Relaxed structures from a DFT study of a free-standing 0.79 nm diameter [0001] nanowire of Ta2N (P-3m1); 18 atoms per repeat

They can include metastable forms, forms that only their symmetry keeps from distorting, and reference structures, such as a clean host or a free molecule. Many lattices were held, and may come from another functional.

A wire (6 N and 12 Ta atoms), relaxed in PBEsol:
18
Lattice="4.8955 0 0 0 18.3 0 0 -9.15 15.8483" pbc="T F F"
Ta 1.436 4.784 4.753
Ta 3.694 6.177 5.441
Ta 3.636 3.261 5.459
N 4.699 1.816 6.331
N 0.004 4.713 6.297
N 4.732 7.646 6.403
Ta 1.27 3.092 7.068
Ta 1.263 6.325 7.158
Ta 3.636 1.784 8.019
Ta 3.647 4.708 8.001
Ta 3.642 7.605 7.986
N 0.004 3.235 8.857
N 0.001 6.323 8.933
Ta 1.436 1.933 9.69
Ta 1.264 4.787 9.822
Ta 3.642 6.143 10.517
Ta 3.694 3.226 10.553
N 4.733 4.793 11.344

A wire (6 N and 12 Ta atoms), relaxed in r2SCAN:
18
Lattice="4.8955 0 0 0 18.3 0 0 -9.15 15.8483" pbc="T F F"
Ta 1.442 4.789 4.747
Ta 3.634 3.244 5.439
Ta 3.692 6.195 5.425
N 4.706 1.805 6.325
N 4.875 4.707 6.305
N 4.741 7.655 6.402
Ta 1.284 3.071 7.056
Ta 1.292 6.359 7.147
Ta 3.634 1.757 8.014
Ta 3.613 4.706 8
Ta 3.643 7.628 7.988
N 4.875 3.24 8.847
N 4.879 6.298 8.919
Ta 1.442 1.931 9.697
Ta 1.292 4.794 9.857
Ta 3.643 6.156 10.537
Ta 3.692 3.22 10.576
N 4.742 4.796 11.352

A wire (6 N and 12 Ta atoms, net moment 1.4 μB), relaxed in r2SCAN:
18
Lattice="4.8955 0 0 0 18.3 0 0 -9.15 15.8483" pbc="T F F"
Ta 1.426 4.773 4.716
Ta 3.639 3.241 5.427
Ta 3.678 6.2 5.438
N 4.697 1.81 6.328
N 0.002 4.71 6.291
N 4.726 7.657 6.403
Ta 1.281 3.087 7.065
Ta 1.302 6.359 7.147
Ta 3.639 1.746 8.018
Ta 3.633 4.709 8.001
Ta 3.645 7.637 7.997
N 0.002 3.229 8.858
N 4.882 6.302 8.921
Ta 1.425 1.896 9.699
Ta 1.302 4.794 9.858
Ta 3.646 6.169 10.54
Ta 3.678 3.233 10.574
N 4.727 4.797 11.354
